- SiO2 on Si(001), Si dangling bond (backed by three Si, a model of the Pb1 centre) with added SH near the interface, 0.7 Å into the Si from interface 2: r2SCAN meta-GGA (remark: one site in one model; this method missed its lab check) d(S-H), q = 0 1.341 Å, harmonic-approximation S-H stretch wavenumber ν̃ at q = 0 2679 cm^-1, anharmonic S-H stretch wavenumber, charge state 0 2579 cm^-1, harmonic S–D stretching frequency, charge state 0 1924 cm^-1, S-D local vibrational mode (LVM) frequency with anharmonic correction, charge state 0 1872 cm^-1